{"formula": "Sc3Ti4MoN8", "sg": "R-3m", "case": "(01-12) surface", "xc": "r²SCAN", "E_surf [J m⁻²]": 1.39}
{"formula": "hexagonal Os3WZrY (10-11)", "sg": "P6_3mc", "xc": "r²SCAN", "E_surf [J m⁻²]": 2.55}
{"formula": "hexagonal lanthana (01-11)", "sg": "P-3m1", "xc": "r2SCAN+rVV10", "E_surf [J m⁻²]": 0.93}
{"formula": "orthorhombic SnCuLi2BS5 (401)", "sg": "C222_1", "xc": "r²SCAN", "E_surf [J m⁻²]": 0.34}
{"formula": "orthorhombic Th2Al16Cu12TlNaO48 (001)", "sg": "Cmmm", "xc": "r²SCAN", "remark": "may be polar", "E_surf [J m⁻²]": 1.69}
{"formula": "SrAl2ThO6", "sg": "P4/mmm", "case": "(110) surface", "xc": "r²SCAN", "E_surf [J m⁻²]": 1.62}
{"formula": "Be6PbGe5P12", "sg": "P1", "case": "(110) surface", "xc": "r²SCAN", "remark": "perhaps lowered by a distortion", "E_surf [J m⁻²]": 1.01}
{"formula": "TiRhSi", "sg": "Pnma", "case": "(012) surface", "xc": "r²SCAN", "E_surf [J m⁻²]": 2.32}
{"formula": "orthorhombic AlMnTa (111)", "sg": "Cmcm", "xc": "r²SCAN", "E_surf [J m⁻²]": 2.49}
{"formula": "monoclinic AuMg7Ca24O32 (201)", "sg": "C2/m", "xc": "r²SCAN", "E_surf [J m⁻²]": 0.73}
{"formula": "trigonal antimony selenobromide (0001)", "sg": "P321", "xc": "r2SCAN+D4", "E_surf [J m⁻²]": 0.07}
{"formula": "BaBeO2", "sg": "I-42d", "case": "(110) surface", "xc": "r²SCAN", "E_surf [J m⁻²]": 0.16}
{"formula": "cubic Pt16Re3Ti13N6 (100)", "sg": "Pm-3m", "case": "different surface termination", "xc": "r²SCAN", "E_surf [J m⁻²]": 2.22}
{"formula": "orthorhombic cesium nitrate (310)", "sg": "Pnma", "xc": "r2SCAN+rVV10", "remark": "perhaps lowered by a distortion", "E_surf [J m⁻²]": 0.32}
{"formula": "orthorhombic ordered In0.5Ga1.5GeS (011)", "sg": "P222_1", "xc": "r²SCAN", "E_surf [J m⁻²]": 0.62}
{"formula": "monoclinic CoFeB8 (110)", "sg": "P2/m", "xc": "r²SCAN", "E_surf [J m⁻²]": 1.76}
{"formula": "tetragonal BeMgSe2 (110)", "sg": "I-42d", "xc": "r2SCAN+rVV10", "E_surf [J m⁻²]": 0.63}
{"formula": "hexagonal Ru7Ta (10-13)", "sg": "P-6m2", "xc": "r²SCAN", "E_surf [J m⁻²]": 2.93}
{"formula": "CoGaAl2O6", "sg": "P2/c", "case": "(10-1) surface, no spin", "xc": "r²SCAN", "E_surf [J m⁻²]": 2.13}
{"formula": "tetragonal AuCsI3 perovskite (112)", "sg": "I4/mmm", "xc": "r2SCAN+rVV10", "E_surf [J m⁻²]": 0.20}
{"formula": "monoclinic Ge2SiN4 (101)", "sg": "P2_1/m", "xc": "r²SCAN", "remark": "may be polar", "E_surf [J m⁻²]": 2.67}
{"formula": "orthorhombic IrMoB (011)", "sg": "Pnma", "xc": "r²SCAN", "E_surf [J m⁻²]": 2.55}
{"formula": "monoclinic ZnV4Si7 (26-1)", "sg": "C2/c", "xc": "r²SCAN", "E_surf [J m⁻²]": 1.94}
{"formula": "monoclinic AlNi2NaO6 (001)", "sg": "P2/m", "case": "non-spin-polarized", "xc": "r2SCAN+U+rVV10", "remark": "may be polar", "E_surf [J m⁻²]": 0.47}